Computed values

formula	symmetry	case	theory	result
Ta2Ru5As	Pbam	Nb substituting for Ta, 1 in 8	r2SCAN+SOC	average DOS within approximately ±0.4 eV of the Fermi level 0.458 states/eV per atom
BaMgAu	P4/nmm	(101) surface, 11.9 Å film	WC	calculated E_gap 0.00 eV
AlIrTaTc	No. 216	-	r2SCAN	cell parameter a 6.197 Å
GaNi3Te2	No. 194	two-dimensional structure, number of layers: 4	rev-vdW-DF2	calculated E_gap 0.00 eV